{"compound": "2H-SiGe", "system": "ε_biax = +1.2% in the (0001) plane", "method": "Tersoff (force field)", "atomic volume [Å³ per atom]": 22}
{"compound": "Rb2PbSb2", "space_group": "Ibam, #72", "method": "DFT-PBEsol", "formation energy per atom [eV/atom]": -0.2}
{"compound": "Al2Tl2SSe3", "space_group": "P3m1, #156", "system": "ε_biax = -1% in the (0001) plane", "method": "DFT-PBEsol", "remark": "without LO-TO splitting", "highest optical phonon frequency at Γ [1/cm]": 391}
{"compound": "CaRhO6Cl", "space_group": "P312, #149", "method": "LAK", "hole effective mass mh* harmonically averaged over directions [mₑ]": 2.732}